Calculations on As3 Ga1 In3 P1 [P1] with DFT (r2SCAN) yield an a of 4.201 Å, a cell length b of 7.283 Å and a c lattice constant of 7.285 Å.
Calculations on substitutional Bi in elemental silicon-III (3.12% Bi-doped) with DFT (r2SCAN) yield an a of 6.698 Å, an average distance from the impurity site to the 4 nearest atoms of 2.682 Å and a relative change in mean atomic volume of 2.223 %.
Calculations on Au on the Ni site (site 2 of 3) in Al6 Co1 Cu2 Ni3 [P4mm] (8.33% Au-doped) with DFT (r2SCAN) yield an a of 2.896 Å, a c lattice constant of 17.54 Å, an average distance from the impurity site to the 8 nearest atoms of 2.601 Å and a relative change in mean atomic volume of 1.574 %.
With hybrid DFT (HSE06), we obtain for Bi substituting for Si (site 1 of 2) in kyanite (Al2SiO5) [P-1] (1 in 4) an a of 5.628 Å, a cell length b of 7.266 Å, a c lattice constant of 8.029 Å, an average distance from the impurity site to the 4 nearest atoms of 2.034 Å and a relative change in mean atomic volume of 5.971 %.
Calculations on Pd substituting for Au (5-fold site) in LaAu3In4 [P4/mmm] (1 in 12) with DFT (r2SCAN) yield an a of 4.530 Å, a c lattice constant of 9.257 Å, an average distance from the impurity site to the 5 nearest atoms of 2.700 Å and a relative change in mean atomic volume of -0.379 %.
Calculations on Ta substituting for Ti in TiMo2Si2C5 [R3m] (1 in 4) with DFT (r2SCAN) yield an a of 3.174 Å, a c lattice constant of 40.79 Å, an average distance from the impurity site to the 4 nearest atoms of 2.031 Å and a relative change in mean atomic volume of 0.546 %.
With hybrid DFT (HSE06), we obtain for Sb substituting for As in ZrCuSiAs-type LaZnAsO [P4/nmm] (25% Sb) an a of 4.131 Å, a c lattice constant of 9.265 Å, an average distance from the impurity site to the 4 nearest atoms of 2.705 Å and a relative change in mean atomic volume of 3.293 %.
Calculations on K2 Li1 Sb1 [Cmcm] with DFT (r2SCAN) yield an a of 10.54 Å, a cell length b of 8.639 Å and a c lattice constant of 6.266 Å.